Crystal; Space group; System; Functional; ¹¹B Fermi contact term A_iso [MHz]; Axial part b of the boron-11 hyperfine tensor (where A∥ = a + 2b) [MHz]; Boron-11 quadrupole coupling constant (QCC) [MHz]; Spin-up minus spin-down electron count in the atom's Voronoi cell [electrons]
h-boron nitride; P63/mmc; complex formed by a substitutional carbon impurity at the nitrogen site and boron on the nitrogen site, at the measured lattice, charge 0, spin 1/2, about C1 symmetry, nucleus: B with 2 N at 1.42 Å and 1 B at 1.60 Å, 1.6 Å from the atom with the most spin; PBEsol on HSE06 geometries; 5.66; 5.39; 4.05; 0.061